DFT results

- YSc2AlN4 (I-4m2): DFT (PBEsol) hole conductivity effective mass (directional harmonic mean) 0.318 mₑ
- CdI2, sheet: r2SCAN meta-GGA (remark: doubtful) hole conductivity effective mass (directional harmonic mean) 0.721 mₑ
- SnSi2O6 (C2), -0.8% (001) biaxial strain: DFT (PBE) hole conductivity effective mass (directional harmonic mean) 2.919 mₑ
- GeSc2Sb2Te7 (P3m1): rev-vdW-DF2 hole conductivity effective mass (directional harmonic mean) 0.292 mₑ
- YAlO3 (R-3c): DFT (PBE) hole conductivity effective mass (directional harmonic mean) 0.934 mₑ
- AlB4N3As2 (Cm): r²SCAN+D3(BJ) hole conductivity effective mass (directional harmonic mean) 0.478 mₑ
- GaAl4BN6 (Cm), at p = 6 GPa: PBE+D3 hole conductivity effective mass (directional harmonic mean) 0.821 mₑ
- Al5PAs4 (Cm): DFT (PBEsol) hole conductivity effective mass (directional harmonic mean) 0.256 mₑ
- GeHfO4 (P63mc): r2SCAN meta-GGA (remark: doubtful) hole conductivity effective mass (directional harmonic mean) 2.954 mₑ
- Y4Ti3SnO14 (R-3m): DFT (PBEsol) (remark: doubtful) hole conductivity effective mass (directional harmonic mean) 1.106 mₑ
- Na2HgI4 (I-4), -2% biaxial strain in the (001) plane: r2SCAN meta-GGA hole conductivity effective mass (directional harmonic mean) 1.014 mₑ
- In3GaS4 (P3m1), at the lattice parameters of In3GaSe4: DFT-LDA (remark: doubtful: the gap is so narrow that the bands may be inverted) hole conductivity effective mass (directional harmonic mean) 0.371 mₑ
- InAl3P2As2 (Pm), +1.6% biaxial strain in the (001) plane: DFT (PBE) hole conductivity effective mass (directional harmonic mean) 0.206 mₑ, strain energy 5.436 meV/atom, average in-plane stress (tensile positive) 2.284 GPa
- Li2BiSbO6 (R3), at the lattice parameters of Li2BiAsO6: DFT (PBE) (remark: doubtful) hole conductivity effective mass (directional harmonic mean) 2.671 mₑ
- RbBe2BO3F2 (R32), -1.2% (0001) biaxial strain: DFT (PBEsol) hole conductivity effective mass (directional harmonic mean) 2.066 mₑ, strain energy 3.071 meV/atom, average in-plane stress (tensile positive) -3.083 GPa
- LiNbO2 (P63/mmc), +2% biaxial strain in the (0001) plane: DFT (PBE) hole conductivity effective mass (directional harmonic mean) 0.582 mₑ
- SnPtS4 (P2/m): PBE+D3(BJ) hole conductivity effective mass (directional harmonic mean) 0.498 mₑ
- HfSn3S2Se6 (P3m1): DFT-LDA hole conductivity effective mass (directional harmonic mean) 1.272 mₑ
- BeHgZn6S8 (P3m1): DFT (PBEsol) hole conductivity effective mass (directional harmonic mean) 0.742 mₑ
- rutile TiO2, +1.5% [001]/[100] shear strain: rev-vdW-DF2 (remark: doubtful: the cell may not be fully relaxed) hole conductivity effective mass (directional harmonic mean) 2.904 mₑ, strain energy 0.814 meV/atom, shear stress component 1.784 GPa [expt.: unstrained TiO2 (anatase, I41/amd): hole mass 0.8 m_e]
- BiOBr (Pnma): r²SCAN+D4 hole conductivity effective mass (directional harmonic mean) 1.119 mₑ
- SnGeSi2O8 (P1), -1.2% biaxial strain in the (001) plane: PW91 hole conductivity effective mass (directional harmonic mean) 3.052 mₑ
- wurtzite BP (P63mc): DFT (PBEsol) hole conductivity effective mass (directional harmonic mean) 0.363 mₑ
- Hf3ZrO8 (Pmm2): r²SCAN+rVV10 (remark: doubtful) hole conductivity effective mass (directional harmonic mean) 1.290 mₑ